DFT results

Calculations on Ra2InSb2F (P4_2/mcm) with r²SCAN yield a calculated band gap of 1.2 eV.
With r²SCAN, we obtain for ordered Ge0.625Si0.375(1 1 1) surface (P-43m) (remark: may be polar) a surface energy of 1.4 J/m2.
With r²SCAN, we obtain for Fe3Co2Al3 (R3m) a mean energy of a set of vacancies of 0.65 eV.
With r²SCAN, we obtain for a neutral Ga vacancy in Zr6IrGa2 (P-62m) a change of the net moment by a vacancy of 0.00 μB.
With r²SCAN, we obtain for Gd2W3O12 (gadolinium tungstate) (Pbcn) a shear modulus of 15 GPa and a Young's modulus of 40 GPa.
Calculations on a neutral Ni vacancy in Li2Ni3FeSc2O8 (C2) with r2SCAN+U yield a change of the net moment by a vacancy of 4 μB.
Calculations on HfZr2TiSi6Se2 (Amm2) with r²SCAN yield a shear modulus of 76 GPa and a Young's modulus of 180 GPa.
Calculations on Mn9Pd10Ge8 (R3m) with r²SCAN yield a magnetic moment of 1.3 μB/atom.